[PBEsol] AlZr2 [I4/mcm]: out-of-plane (c-axis) ρλ product = 9.233 10⁻¹⁶ Ω m²
[PBEsol] TiLuSbO6 [P312] (remark: doubtful): m_h* (harmonic average over directions) = 2.355 m0
[PBEsol] HgSiTe [Pmmn], cell parameters taken from HgSiSe: calculated band gap E_g = 0.0 eV
[optB88-vdW] Ta2Ru3Al [P4/mmm]: electronic DOS in a window of about ±0.2 eV centered on the Fermi energy = 0.813 states/eV per atom
[rMS-RPBEl] ScSr2O4 [I4/mmm] (remark: doubtful: the average over energy may be far from the value at the Fermi level itself, and can even change the other way): electronic DOS in a window of about ±0.2 eV centered on the Fermi energy = 1.235 states/eV per atom
[SevenNet-0 (machine-learned potential)] AlMo2NbC2 [P63/mmc]: average volume per atom = 13 Å3/atom
[PET-OMat-S (machine-learned potential)] Ta5Cu [C2/m]: heat of formation = 0.1 eV atom⁻¹
[BEEF-vdW] Co8Al3C [P422]: calculated band gap E_g = 0.0 eV
[SevenNet-l3i5 (machine-learned potential)] Cu4TiMg [F-43m]: average volume per atom = 14 Å3/atom
[PBEsol] AgCu2Pd3 [P-3m1]: average volume per atom = 14 Å3/atom
[PBEsol] NiPtMn4 [Cmmm] (remark: doubtful): calculated density = 11.21 g/cc, average nearest-neighbor distance = 2.512 Å, lattice parameter along the a axis = 3.582 Å, lattice parameter b = 11.00 Å, length of lattice vector c = 3.560 Å, mean bond length between the Mn site and its 12 nearest neighbours = 2.540 Å
[r2SCAN+D3(BJ)-ATM] 4H-stannic sulfide, +0.75% shear, axes [1-100] and [11-20]: strain energy per atom = 0.202 meV per atom, shear stress = 0.370 GPa